Calculated properties

HSE06 predicts that h-BN (monolayer, freestanding) with Si_B and an adjacent H adatom (remark: such sites, shapes and spins missed their lab check) has a separation between the Si atom and its closest neighbour, H, for q = 0 of 1.48 Å, a net atomic charge of Si from Bader analysis, charge state 0 of 3.11 e, a separation between the H atom and its closest neighbour, Si, for q = 0 of 1.48 Å and a net atomic charge of H from Bader analysis, charge state 0 of -0.71 e.